| Formula | Space group | System | Functional | Remark | Result |
|---|---|---|---|---|---|
| amorphous In-Ga-Zn oxide (In:Ga:Zn = 1:1:4) | - | O atom (neighbours Ga at 1.94 Å (which has 4 O), Ga at 1.97 Å (4 O), Zn at 2.05 Å (4 O), In at 2.28 Å (6 O); 3.81 Å from the defect) at an O vacancy with one H 3.6 Å away (charge -1; as H on metal; the missing O was bonded to 2 In and 2 Zn; the metals nearest to the vacant site are In at 1.8 Å, In at 2.1 Å, Zn at 2.3 Å, Zn at 2.4 Å and In at 3.5 Å) | r²SCAN | not checked against measurements; a learned potential made the glass; it may ionize in a larger cell; metals trap two of the electrons, and in HSE06 such forms are almost never as stable as charge +1; without the cell's charged background, about 0.2 eV higher per unit of positive charge; with the core hole its sign may differ | initial-state ΔBE(O 1s) vs. the O mean in the defect-free film 0.44 eV; O 1s binding energy shift in the initial-state approximation, relative to the same atom without the defect 0.56 eV |
| gaseous [AlMe2(OiPr)]2 | - | name: isopropoxodimethylaluminium dimer | G0W0@ωB97X-D3(BJ)//ωB97X-D3(BJ) | not checked against measurements | binding energy of occupied level 8, counted from the highest, with levels of like energy grouped 13.2 eV; binding energy of occupied level 9, counted from the highest, with levels of like energy grouped 13.3 eV; binding energy of occupied level 10, counted from the highest, with levels of like energy grouped 13.4 eV; binding energy of occupied level 11, counted from the highest, with levels of like energy grouped 13.6 eV; binding energy of occupied level 12, counted from the highest, with levels of like energy grouped 14.1 eV; binding energy of occupied level 13, counted from the highest, with levels of like energy grouped 14.2 eV |
| Sn_4 cluster on the clean RuAl(110) surface | - | unreacted adsorbed state | PBEsol | the same calculation in r2SCAN+rVV10 missed its lab check | ΔE(upright or heaped − flat-lying) 1.44 eV |
| gaseous Pt(MeCp)(NH2)3 | - | - | ωB97M-V//ωB97X-D3(BJ) | a ground state's spin is unsure | triplet energy relative to the singlet state 37.6 kJ/mol |
| gaseous GeCl2(NH3) | - | name: amminedichlorogermanium | binary-encounter-Bethe (BEB) theory on G0W0 levels//ωB97X-D3(BJ) | not checked against measurements | total ionisation cross section σ_ion for 10 eV electrons 0.129 Å²; total ionisation cross section σ_ion for 12 eV electrons 0.930 Å²; total ionisation cross section σ_ion for 15 eV electrons 3.21 Å²; total ionisation cross section σ_ion for 20 eV electrons 6.57 Å²; total ionisation cross section σ_ion for 30 eV electrons 11.0 Å²; total ionisation cross section σ_ion for 50 eV electrons 14.1 Å² |
| amorphous indium gallium zinc oxide with an atomic ratio of In:Ga:Zn = 3:2:1 | - | In atom (bonded to 5 O; 2.68 Å from the defect) at interstitial H (charge -1; as H on metal; nearest metals In at 1.9 Å, In at 1.9 Å, Zn at 2.3 Å, In at 2.7 Å and Ga at 3.3 Å) | HSE06 on r2SCAN geometries | such values missed their lab check, which had only other elements; a learned potential made the glass; usually not the lowest form at this charge | ¹¹⁵In nuclear quadrupole coupling constant (C_Q) 220 MHz |
| dimethylamine on bare TiC (100) | - | intact molecule, surface coverage 0.82 nm^-2 | vdW-DF2 | - | length of the shortest adsorbate-to-surface N-Ti bond 2.44 Å |
| gas-phase formation of W(OOH)Cl₅ and HCl from WCl₆ and H₂O₂ by protonolysis | - | - | transition-state theory with Eckart tunneling on ωB97M-V//ωB97X-D3(BJ) (ωB97X-V for some structures) | this method missed its lab check on rates | log₁₀ of the second-order rate constant (cm³ molecule⁻¹ s⁻¹) in the infinite-pressure limit at 100 °C -24.5; log₁₀ of the second-order rate constant (cm³ molecule⁻¹ s⁻¹) in the infinite-pressure limit at 200 °C -22.2; log₁₀ of the second-order rate constant (cm³ molecule⁻¹ s⁻¹) in the infinite-pressure limit at 300 °C -20.6; log₁₀ of the second-order rate constant (cm³ molecule⁻¹ s⁻¹) in the infinite-pressure limit at 400 °C -19.4 |
| TS of the ligand exchange SiH₂ClCH₂CH₃(g) + Zn(C₂H₅)₂(g) → SiH₂(CH₂CH₃)₂(g) + Zn(C₂H₅)Cl(g) | - | on the singlet potential energy surface | ωB97X-D3(BJ) | - | d(Zn–Cl) of the forming bond 2.50 Å; Mayer bond order (MBO) of the Zn–Cl bond being formed 0.36 |
| amorphous SiO2 with 4.1 OH per nm² | - | reaction O-H* + O-Mg(OH)* → (O)2Mg* + H2O (condensation; following O-H* + MgCp2 → O-Mg(C5H5)* + CpH and then O-Mg(C5H5)* + H2O → O-Mg(OH)* + CpH; the grafted Mg is bonded to one O and two OH of the surface), 1.45 nm² cell | r2SCAN+rVV10 | one patch of a glass that a learned potential made; the starting surface has a lower form | TS bond length of the new H-O bond 1.32 Å; TS bond length of the scissile O-H bond 1.13 Å; TS bond length of the scissile Mg-O bond 1.96 Å; lower bound on the imaginary frequency of the transition state 550 1/cm |
| amorphous In-Ga-Zn oxide (In:Ga:Zn = 1:4:1) | - | 13 non-hydroxyl O atoms (those within 4 Å of the defect) at interstitial H (charge +1; as a hydroxyl; nearest metals Ga at 2.4 Å, In at 2.7 Å, Ga at 3.0 Å, Zn at 3.1 Å and Ga at 3.4 Å) | r²SCAN | not checked against measurements; a learned potential made the glass; without the cell's charged background, about 0.2 eV higher per unit of positive charge | mean initial-state ΔEB(O 1s) relative to the same atoms with no defect 0.15 eV |
| the reaction NbCl5* → NbCl4* + Cl* on Si-terminated NbSi2(10-12) precovered with 5.2 I per nm² | - | 1.53 nm² cell | r2SCAN+rVV10//rev-vdW-DF2 | the same calculation in rev-vdW-DF2 missed its lab check on clean surfaces' barriers; only an estimate, as no saddle converged; it binds differently on the clean surface | difference in gas-referenced transition-state energy between the covered and clean surfaces (covered − clean) 1.96 eV |
| ZnO | P63mc | Al on Zn's site at the threading mixed (a+c) dislocation, Burgers vector 1/3⟨11-23⟩, line along [0001], glide plane (1-100), lowest core structure found, one defect per 10.4 Å of line | dielectric-dependent r2SCAN hybrid on r2SCAN geometries | the same calculation in r2SCAN missed its lab check in Si; the core shifts or is rebuilt, so it depends on the defects' spacing; may not be converged with the cell's size | defect–dislocation interaction energy at defect charge q = +1, with attraction counted as positive 0.51 eV |
| BaF₂(111) surface | - | reaction Ba* + pyridine(g) → Ba(py)* (py = pyridine) at a top Ba atom (originally bonded to 7 F), 1.48 nm² supercell | RPBE//r2SCAN+rVV10 | not checked against measurements | ΔE of ligand uptake 0.11 eV |
| 4H-silicon carbide | - | pair made of a vanadium substitutional on Si and a Si-on-C antisite, lowest-energy structure taken separately for each charge | HSE06 | not checked against measurements | change in defect formation energy at -1.5% volumetric strain under hydrostatic deformation, charge state +1, Fermi level at the VBM 323 meV; change in defect formation energy at +1.5% volumetric strain under hydrostatic deformation, charge state +1, Fermi level at the VBM -316 meV; change in defect formation energy at -2% biaxial strain in the (001) plane for charge state +1, with the Fermi level at the VBM 1147 meV; change in defect formation energy at +2% biaxial strain in the (001) plane for charge state +1, with the Fermi level at the VBM -926 meV; strain-induced shift in formation energy for the lowest-energy defect orientation, uniaxial stress along [100], -1% strain, q = +1, EF = E_VBM 271 meV; strain-induced shift in formation energy for the lowest-energy defect orientation, uniaxial stress along [100], +1% strain, q = +1, EF = E_VBM -173 meV |
| the gas-phase abstraction Ti(N(CH3)2)2Cl2 + NH2 → Ti(CH3NCH2)(N(CH3)2)Cl2 + NH3 | - | - | ωB97X-D3(BJ) | - | entropy change of the reaction at 298 K and 1 bar 6.6 J/(mol K); zero-point energy correction to the reaction enthalpy 8.8 kJ/mol |